compound, method, remark, result
dissociation step *CH2CCHCCH → *CH2CCH + *CHC on the (111) facet of Mo, RPBE//rev-vdW-DF2, -, activation barrier from the adsorbed reactant 0.61 eV; energy of the transition state relative to the gas-phase reactant -3.08 eV
dissociation step *CHCNCH → *CHNC + *CH on the (10-11) facet of Ru, optB88-vdW//rev-vdW-DF2, the same calculation in rev-vdW-DF2 missed its lab check, activation barrier from the adsorbed reactant 0.78 eV
CF3* dissociation to CF2* + F* at the (111) surface of rhodium, rev-vdW-DF2, this method missed its lab check, activation barrier from the adsorbed reactant 0.35 eV
dissociation of adsorbed H2 into 2 adsorbed H atoms on Ir(211), optB88-vdW//rev-vdW-DF2, the same calculation in rev-vdW-DF2 missed its lab check; it probably has a faster way to split; the saddle is mainly another motion than the bond's breaking, activation barrier from the adsorbed reactant 0.12 eV; energy of the transition state relative to the gas-phase reactant 0.04 eV